With r²SCAN+rVV10//rev-vdW-DF2, we obtain for monoclinic Ti7P4 (titanium phosphide) (C2/m, #12) (remark: not checked against measurements) a harmonic free energy of formation at 200 °C (from solid Ti and black phosphorus) of -1.228 eV/atom, a harmonic free energy of formation at 300 °C (from solid Ti and black phosphorus) of -1.222 eV/atom and a harmonic free energy of formation at 400 °C (from solid Ti and black phosphorus) of -1.215 eV/atom.
With RPBE//rev-vdW-DF2, we obtain for Ir2Zn11 (I-43m) (remark: not checked against measurements) a harmonic free energy of formation at 200 °C of -0.171 eV/atom, a harmonic free energy of formation at 300 °C of -0.168 eV/atom and a harmonic free energy of formation at 400 °C of -0.166 eV/atom.
Calculations on monoclinic vanadium(II) chloride (C2/m, #12) with optB88-vdW//rev-vdW-DF2 (remark: not checked against measurements; open d shells are described poorly without a U) yield a harmonic free energy of formation at 200 °C (from solid V and Cl2 gas at 1 bar) of -1.165 eV/atom, a harmonic free energy of formation at 300 °C (from solid V and Cl2 gas at 1 bar) of -1.111 eV/atom and a harmonic free energy of formation at 400 °C (from solid V and Cl2 gas at 1 bar) of -1.057 eV/atom.
With optB88-vdW//rev-vdW-DF2, we obtain for cubic Nb4C3 (niobium carbide) (Pm-3m, #221) (remark: not checked against measurements; has imaginary modes) a harmonic free energy of formation at 200 °C of -0.491 eV/atom, a harmonic free energy of formation at 300 °C of -0.491 eV/atom and a harmonic free energy of formation at 400 °C of -0.492 eV/atom.
With optB88-vdW//rev-vdW-DF2, we obtain for cementite-type Pd3P (remark: not checked against measurements; counts from a falsely ferromagnetic state of an element) a harmonic free energy of formation at 200 °C (from solid Pd and black phosphorus) of -0.443 eV/atom, a harmonic free energy of formation at 300 °C (from solid Pd and black phosphorus) of -0.446 eV/atom and a harmonic free energy of formation at 400 °C (from solid Pd and black phosphorus) of -0.450 eV/atom.
Calculations on monoclinic tantalum pentoxide (C2/m, #12) with r²SCAN+rVV10//rev-vdW-DF2 (remark: not checked against measurements; has imaginary modes) yield a harmonic free energy of formation at 200 °C (from solid Ta and O2 gas at 1 bar) of -2.775 eV/atom, a harmonic free energy of formation at 300 °C (from solid Ta and O2 gas at 1 bar) of -2.711 eV/atom and a harmonic free energy of formation at 400 °C (from solid Ta and O2 gas at 1 bar) of -2.648 eV/atom.
Calculations on NbCl5 (C2/m) with rev-vdW-DF2 (remark: not checked against measurements; has imaginary modes) yield a harmonic free energy of formation at 200 °C (from solid Nb and Cl2 gas at 1 bar) of -1.119 eV/atom, a harmonic free energy of formation at 300 °C (from solid Nb and Cl2 gas at 1 bar) of -1.056 eV/atom and a harmonic free energy of formation at 400 °C (from solid Nb and Cl2 gas at 1 bar) of -0.995 eV/atom.
With RPBE//rev-vdW-DF2, we obtain for Ti3P (P42/n) (remark: not checked against measurements) a harmonic free energy of formation at 200 °C (from solid Ti and black phosphorus) of -0.826 eV/atom, a harmonic free energy of formation at 300 °C (from solid Ti and black phosphorus) of -0.821 eV/atom and a harmonic free energy of formation at 400 °C (from solid Ti and black phosphorus) of -0.816 eV/atom.
Calculations on orthorhombic Rh2B (rhodium boride) (Pnma, #62) with optB88-vdW//rev-vdW-DF2 (remark: not checked against measurements) yield a harmonic free energy of formation at 200 °C of -0.213 eV/atom, a harmonic free energy of formation at 300 °C of -0.218 eV/atom and a harmonic free energy of formation at 400 °C of -0.224 eV/atom.
With RPBE//rev-vdW-DF2, we obtain for FeB-type hafnium monosilicide (remark: not checked against measurements) a harmonic free energy of formation at 200 °C of -0.762 eV/atom, a harmonic free energy of formation at 300 °C of -0.757 eV/atom and a harmonic free energy of formation at 400 °C of -0.753 eV/atom.
Calculations on Nb3I8 (R-3m) with rev-vdW-DF2 (remark: not checked against measurements; open d shells are described poorly without a U) yield a harmonic free energy of formation at 200 °C (from solid Nb and I2 gas at 1 bar) of -0.511 eV/atom, a harmonic free energy of formation at 300 °C (from solid Nb and I2 gas at 1 bar) of -0.449 eV/atom and a harmonic free energy of formation at 400 °C (from solid Nb and I2 gas at 1 bar) of -0.386 eV/atom.
Calculations on orthorhombic titanium diphosphide (Pnma, #62) with RPBE//rev-vdW-DF2 (remark: not checked against measurements) yield a harmonic free energy of formation at 200 °C (from solid Ti and black phosphorus) of -0.786 eV/atom, a harmonic free energy of formation at 300 °C (from solid Ti and black phosphorus) of -0.780 eV/atom and a harmonic free energy of formation at 400 °C (from solid Ti and black phosphorus) of -0.775 eV/atom.
Calculations on AlB2-type zirconium diboride with rev-vdW-DF2 (remark: not checked against measurements) yield a harmonic free energy of formation at 200 °C of -1.029 eV/atom, a harmonic free energy of formation at 300 °C of -1.024 eV/atom and a harmonic free energy of formation at 400 °C of -1.020 eV/atom.
With RPBE//rev-vdW-DF2, we obtain for hexagonal ruthenium(III) bromide (P63/mcm, #193) (remark: not checked against measurements; has imaginary modes; open d shells are described poorly without a U) a harmonic free energy of formation at 200 °C (from solid Ru and Br2 gas at 1 bar) of 0.042 eV/atom, a harmonic free energy of formation at 300 °C (from solid Ru and Br2 gas at 1 bar) of 0.102 eV/atom and a harmonic free energy of formation at 400 °C (from solid Ru and Br2 gas at 1 bar) of 0.161 eV/atom.
Calculations on cuprite cuprous oxide with optB88-vdW//rev-vdW-DF2 (remark: not checked against measurements) yield a harmonic free energy of formation at 200 °C (from solid Cu and O2 gas at 1 bar) of -0.411 eV/atom, a harmonic free energy of formation at 300 °C (from solid Cu and O2 gas at 1 bar) of -0.387 eV/atom and a harmonic free energy of formation at 400 °C (from solid Cu and O2 gas at 1 bar) of -0.364 eV/atom.
With rev-vdW-DF2, we obtain for orthorhombic niobium pentabromide (Pnma, #62) (remark: not checked against measurements) a harmonic free energy of formation at 200 °C (from solid Nb and Br2 gas at 1 bar) of -0.814 eV/atom, a harmonic free energy of formation at 300 °C (from solid Nb and Br2 gas at 1 bar) of -0.752 eV/atom and a harmonic free energy of formation at 400 °C (from solid Nb and Br2 gas at 1 bar) of -0.690 eV/atom.
Calculations on orthorhombic cobalt monoboride (Pnma, #62) with RPBE//rev-vdW-DF2 (remark: not checked against measurements) yield a harmonic free energy of formation at 200 °C of -0.372 eV/atom, a harmonic free energy of formation at 300 °C of -0.372 eV/atom and a harmonic free energy of formation at 400 °C of -0.371 eV/atom.
Calculations on WC-type ruthenium monoboride with r²SCAN+rVV10//rev-vdW-DF2 (remark: not checked against measurements) yield a harmonic free energy of formation at 200 °C of -0.365 eV/atom, a harmonic free energy of formation at 300 °C of -0.365 eV/atom and a harmonic free energy of formation at 400 °C of -0.365 eV/atom.
Calculations on FeB-type titanium monosilicide with r²SCAN+rVV10//rev-vdW-DF2 (remark: not checked against measurements) yield a harmonic free energy of formation at 200 °C of -0.801 eV/atom, a harmonic free energy of formation at 300 °C of -0.796 eV/atom and a harmonic free energy of formation at 400 °C of -0.791 eV/atom.
Calculations on delta-Al3Ni2 with optB88-vdW//rev-vdW-DF2 (remark: not checked against measurements) yield a harmonic free energy of formation at 200 °C of -0.625 eV/atom, a harmonic free energy of formation at 300 °C of -0.621 eV/atom and a harmonic free energy of formation at 400 °C of -0.617 eV/atom.
With RPBE//rev-vdW-DF2, we obtain for cubic ruthenium tetroxide (P-43n, #218) (remark: not checked against measurements) a harmonic free energy of formation at 200 °C (from solid Ru and O2 gas at 1 bar) of -0.325 eV/atom, a harmonic free energy of formation at 300 °C (from solid Ru and O2 gas at 1 bar) of -0.264 eV/atom and a harmonic free energy of formation at 400 °C (from solid Ru and O2 gas at 1 bar) of -0.204 eV/atom.
Calculations on Cr3Si-type trimolybdenum silicide with optB88-vdW//rev-vdW-DF2 (remark: not checked against measurements) yield a harmonic free energy of formation at 200 °C of -0.246 eV/atom, a harmonic free energy of formation at 300 °C of -0.245 eV/atom and a harmonic free energy of formation at 400 °C of -0.245 eV/atom.
Calculations on monoclinic Nb7P4 (niobium phosphide) (C2/m, #12) with RPBE//rev-vdW-DF2 (remark: not checked against measurements) yield a harmonic free energy of formation at 200 °C (from solid Nb and black phosphorus) of -0.857 eV/atom, a harmonic free energy of formation at 300 °C (from solid Nb and black phosphorus) of -0.850 eV/atom and a harmonic free energy of formation at 400 °C (from solid Nb and black phosphorus) of -0.844 eV/atom.
Calculations on B31 rhodium silicide with optB88-vdW//rev-vdW-DF2 (remark: not checked against measurements) yield a harmonic free energy of formation at 200 °C of -0.715 eV/atom, a harmonic free energy of formation at 300 °C of -0.715 eV/atom and a harmonic free energy of formation at 400 °C of -0.715 eV/atom.